DFT results

Crystal, Space group, Functional, Remark, Net magnetic moment [μB per atom], measured
NaBaHfSbO6, P4_2/nnm, HSE06 hybrid DFT, -, 0.00, -
Al8O7Cl8, Pmm2, r2SCAN+rVV10, -, 0.00, -
Li2ZnSnS4, C2/m, r2SCAN+rVV10, -, 0.00, -
scandium oxide (Sc3O), P-3m1, SCAN, the magnetic order is undecided, 0.18, -
tin oxide (Sn5O6), P2_1, r2SCAN meta-GGA, -, 0.00, -
Sn9Sb6OSe2, P1, r2SCAN meta-GGA, -, 0.00, -
SrCa(SO4)2, Pmmn, HSE06 hybrid DFT, -, 0.00, -
zinc beryllium selenide (ZnBeSe2), Pmn2_1, r2SCAN+rVV10, -, 0.00, -
lithium aluminum vanadium oxide (Li2Al2VO5), P2/c, r2SCAN+U, -, 0.00, -
vanadium sulfide (V5S9), C2, r2SCAN meta-GGA, the magnetic order is undecided, 0.43, -
intermetallic Y6Cu23, Fm-3m, r2SCAN meta-GGA, -, 0.00, -
cubic SrVO3, Pm-3m, HSE06 hybrid DFT, -, 0.00, -
BeZnP4, Pbca, r2SCAN meta-GGA, -, 0.00, -
yttrium fluoride (YF3), Pm-3m, r2SCAN meta-GGA, -, 0.00, -
antiperovskite Mn3SnN, Pm-3m, r2SCAN meta-GGA, the magnetic order is undecided, 0.00, "saturation moment per atom = 0.396 μB (perovskite, ferromagnetic, per Mn atom)"
thulium silver sulfide (TmAgS2), I4_1md, r2SCAN meta-GGA, 4f moments left out, 0.00, -